First-principles data

AuCuSr2As2 (Pmma) by r²SCAN+rVV10 => volume per atom 23.2 Å³ per atom